First-principles data

Crystal & Space group & System & Method & Remark & Result \\
\hline
Ti$_5$In$_2$Sb & I4/mmm, #139 & neutral titanium-site vacancy (next to 4 Sb and 8 Ti), 32-atom supercell, referenced to the pure elements & PET-OMat-S (machine-learned potential) & - & formation energy E$_f$ 1.36 eV \\
MgI$_2$ (magnesium diiodide) & P3m1, #156 & two-dimensional crystal, layer count 4 & GAM & - & calculated energy band gap 3.57 eV \\
Mg2Sc2Pt3 & R-3m & neutral Pt-on-Sc antisite, 49-atom cell, from the pure elements & r2SCAN+SOC & doubtful: it includes the strain energy of another functional's geometry & formation energy E$_f$ 2.01 eV \\
MnFe$_2$Ga & Fm$\bar{3}$m, #225 & (110) face, slab thickness = 7.9 Å & PBEsol & not the ground state & vacuum work function 4.79 eV \\